DFT results

0.25 ML O(fcc)/Ir(111)-(2×2), surface Ir atom (bonded to 9 Ir, and to F of the adsorbate; 1.2 Å below the adsorbate-free surface's top heavy atom) beside adsorbed atomic F, surface coverage 0.98 nm⁻² / r2SCAN+rVV10 / d_min(Ir–Ir) 2.69 Å / d_max(Ir–Ir) 2.74 Å / length of the Ir-F bond to the adsorbed species 1.94 Å